DFT results

Task: estimate the r2SCAN on r2SCAN+rVV10 geometries result for a surface Si atom (bonded to 4 O and H; 1.5 Å below the adsorbate-free surface's top heavy atom) beside intact adsorbed SiHMe3 on dehydrated amorphous SiO2 with strained, exposed Si sites and 1.4 free OH/nm² (θ = 0.69 nm⁻²) (remark: one small patch, and a learned potential made the glass; the surface is metastable, as it has a lower form; at best metastable, as a reacted form is lower).
Answer: Bader charge of Si (ground state) 3.17 e and Bader charge of Si (with the core hole, counting its charge) 3.13 e

Task: estimate the r2SCAN result for an O atom (bonded to 3 Ga; 2.70 Å from the defect) at interstitial H (charge -1; as a hydroxyl; nearest metals Zn at 2.2 Å, Ga at 2.2 Å, Ga at 2.6 Å, Zn at 2.8 Å and In at 3.1 Å) in amorphous InGaZnO4 (a-InGaZnO4) (remark: not checked against measurements; a learned potential made the glass; metals trap two of the electrons, and in HSE06 such forms are almost never as stable as charge +1; includes a lasting rearrangement of the glass; without the cell's charged background, about 0.2 eV higher per unit of positive charge; with the core hole its sign may differ).
Answer: initial-state O 1s binding-energy shift (relative to its element's mean in the defect-free film) 0.36 eV and initial-state O 1s binding-energy shift (relative to the same atom without the defect) -0.37 eV

Task: estimate the PBE0-D3(BJ)//ωB97X-D3(BJ) result for the gas-phase reaction of Ru(CH2CHCHCH2)(CO)2 with H2 giving the oxidative-addition product RuH2(CH2CHCHCH2)(CO)2 (remark: the same calculation in ωB97M-V missed its lab check on transition metals' reaction enthalpies; a species has a lower, rearranged form).
Answer: reaction enthalpy at 298 K -30.4 kJ/mol

Q: What does rev-vdW-DF2 give for CHC* dissociation into CH* and C* on Rh(211) (remark: not checked against measurements)?
A: The reaction energy (each species adsorbed separately) is -0.02 eV.

Task: estimate the r2SCAN result for an O vacancy holding one H in amorphous In-Ga-Zn oxide (In:Ga:Zn = 3:2:1) (charge +1, with H bonded to In at 1.86 Å, In at 2.27 Å, and 2.73 Å from the nearest O) (remark: a learned potential made the glass; this method's wavenumbers just missed their lab check).
Answer: highest harmonic wavenumber of H 1344 cm-1 and Bader charge of H -0.48 e

Task: estimate the HSE06+rVV10 on r2SCAN+rVV10 geometries result for one Sb atom on free-standing monolayer 1H-WS2 with a vacancy of one W and three of its S neighbours (cut from the upper face) (remark: the same calculation in r2SCAN+rVV10 missed its lab check).
Answer: binding energy (at its deepest site, against the free atom, positive if bound) 2.91 eV, energy relative to the free atom (at the transition state for passing through) -1.46 eV, energy relative to an adatom on the pristine sheet (at its deepest site) -2.63 eV and energy relative to an adatom on the pristine sheet (at the transition state for passing through) -1.18 eV

Task: estimate the PBEsol ΔSCF on r2SCAN+rVV10 geometries result for a Ta atom (in Cl3H2NTa; bonded to N and 3 Cl, and to N of the surface) of the adsorbed product of the step N-TaCl4* + NH3 → N-TaCl3(NH2)* + HCl (earlier: TaCl5 binds at N-H and loses Cl as HCl) on NH2/NH-terminated β-Si3N4(0001) with 6.0 NH2 nm⁻² and 6.0 NH nm⁻² (θ = 0.67 nm⁻²) (remark: its lab check passed, but had no case like this; its calibration, in a metal, may not carry over; the product may have lower forms; less sure for a transition metal in a compound).
Answer: core-level Ta 4f7/2 binding energy (from the vacuum level of the adsorbate-free surface, calibrated to one measured line) 28.69 eV

Q: What does LAK ΔSCF on r2SCAN geometries give for an In atom (with a share of the trapped electrons; neighbours O at 2.12, 2.31, 2.34, 2.37 and 2.48 Å; nearest metal In at 2.98 Å; 1.89 Å from the defect) at an O vacancy (charge 0; the missing O was bonded to 3 In; nearest metals In at 1.7 Å, In at 1.9 Å, In at 2.6 Å, Ga at 3.4 Å and Ga at 3.5 Å) in In-Ga-O in the amorphous phase (In:Ga at. ratio 1:1) (remark: not checked against measurements; a learned potential made the glass)?
A: The core-level In 3d binding-energy shift (relative to its element's mean in the defect-free film) is -0.10 eV.

Q: What does a collision-limit estimate on PBE0-D3(BJ) give for the gas-phase reaction NbF4Br → NbF4 + Br (remark: not checked against measurements)?
A: The log10 of an upper bound on the high-pressure rate constant in s⁻¹ (200 °C) is -14.4, the log10 of an upper bound on the high-pressure rate constant in s⁻¹ (300 °C) is -9.0 and the log10 of an upper bound on the high-pressure rate constant in s⁻¹ (400 °C) is -5.1.

Task: estimate the r2SCAN with HSE06 band edges result for a hafnium dopant on a boron site in c-BP (best-case growth conditions for incorporation, μ_Hf = -2.34 eV and μ_B = -0.43 eV with the elemental standard states as zero) (remark: not converged with the cell's size; not checked against measurements).
Answer: formation energy with Fermi level at valence band top (charge +1) 5.67 eV, formation energy with Fermi level at valence band top (charge 0) 7.31 eV and formation energy with Fermi level in mid gap 6.65 eV

Q: What does PBE0-D3(BJ)//ωB97X-D3(BJ) give for the reaction InCl2(OH2)(g) → InCl(OH2)(g) + Cl(g) (remark: not checked against measurements)?
A: The bond dissociation energy at 0 K is 2.15 eV.

Task: estimate the HSE06 result for the complex formed by a substitutional zinc atom and a substitutional indium atom in c-Si (charge 0, spin 1/2, about Cs symmetry, nucleus: Si with 4 Si at 2.35 to 2.36 Å, 3.79 Å from the atom with the most spin, mean of 2 alike) (remark: the cell is far too small for this state).
Answer: net spin on the atom (in its Voronoi cell) 0.021 electrons, net s spin on the atom (in its PAW sphere) 0.001 electrons, net p spin on the atom (in its PAW sphere) 0.009 electrons and net d spin on the atom (in its PAW sphere) 0.001 electrons